Computed values

HfSnO4 [Cmmm, No. 65], under 6 GPa
functional: PBEsol
remark: without LO-TO splitting
top zone-centre optical mode: 795 cm⁻¹

ordered GeS0.5Te0.5 [R3m, No. 160], under 2 GPa
functional: LDA (VWN)
calculated Eg: 0.5 eV

GaAl3N4 [Cm], -0.5% biaxial strain in the (001) plane
functional: r2SCAN
cell volume per atom: 11 Å³ per atom

ordered Ba0.5Ca0.5N2 [C2, No. 5], (001) biaxial strain, ε = -1%
functional: PBEsol
wavenumber of the lowest-lying optical phonon at the Brillouin zone centre (negative if imaginary): 124.0 cm⁻¹